We ran BEEF-vdW against the same mixture relaxed again on CaY2Ir2GeSi2 (Cmcm, orthorhombic) (compare: mixture) and found that its E(compound) − E(competing-phase mixture) in BEEF-vdW is 38 meV per atom. When the (010) surface of CaMgAl2Si2N6 (Pc) is calculated with r2SCAN meta-GGA, the specific surface energy is 1.8 J m⁻². We ran r2SCAN meta-GGA on Gd2CrSiO8 (I-4m2, tetragonal) (remark: the magnetic order is undecided) and found that its maximum local magnetic moment is 6.88 μB, its magnetization is 0.00 T and its energy advantage of parallel spin alignment over the best alternative arrangement is -2 meV per magnetic atom. When CdPt3O6 (Cmmm, orthorhombic) is calculated with r2SCAN meta-GGA, the D_calc is 11.23 g/cm3, the energy relative to competing phases is -60 meV per atom and the cohesive energy is 4.35 eV atom⁻¹. We ran r2SCAN+rVV10 on CaGaF5 (C2/c, monoclinic) and found that its volume is 14 Å3/atom. We ran r2SCAN meta-GGA on V5Al2C3 (R-3m, rhombohedral) and found that its net magnetization is 0.0 Bohr magnetons per atom. When a F_O center in SrTa2O6 (P-31m, trigonal) is calculated with the study of a defect in HSE06 (on r2SCAN's structures), the dopant donor level below the CBM (HSE06) is 0.97 eV, the HSE06 defect acceptor level above the VBM is 5.11 eV and the HSE06 energy separation between the deepest defect level and the nearest band edge is 0.97 eV. When Mn3ZnB4 (Pmmm, orthorhombic) is calculated with DFT (PBEsol), the modulus of elasticity in shear is 150 GPa and the Young's modulus of elasticity is 365 GPa.